DFT results

crystal & space group & system & functional & ⟨d_NN⟩ [angstrom] & z_max − z_min of the slab's atomic positions [angstrom] & shortest nearest-neighbor distance [angstrom] \\
\hline
Nb2TiC3(0 1 0) slab & Immm, #71 & film thickness 6.7 Å & PBE & 2.147 & 4.515 & 2.079 \\
PbSi3C4 & P3m1 & (11-20) surface, 4.8 Å film & PBEsol & 1.848 & 4.259 & 1.660 \\
Ni2HgSi(1 1 0) slab & P4/mmm, #123 & film thickness 8.1 Å & PBE & 2.435 & 6.750 & 2.274 \\
AlYO3(11-20) slab & P3m1, #156 & film thickness 6.6 Å & LDA & 1.871 & 5.423 & 1.767 \\